Formula	Case	Theory	Remark	Vacuum-referenced Te 3d5/2 core-level binding energy calibrated against one experimental peak [eV]
gaseous bis(tert-butyl)tellurium (Te(tBu)2)	Te atom (bonded to 2 C), molecule in isolation	r2SCAN ΔSCF on r2SCAN+rVV10 geometries	its lab check passed, but lacked some of these elements; its calibration, in a metal, may not carry over	578.71
gaseous diisopropyltellurium (Te(iPr)2)	Te atom (bonded to 2 C), isolated molecule	RPBE ΔSCF on r2SCAN+rVV10 geometries	its lab check passed, but lacked some of these elements; its calibration, in a metal, may not carry over	578.81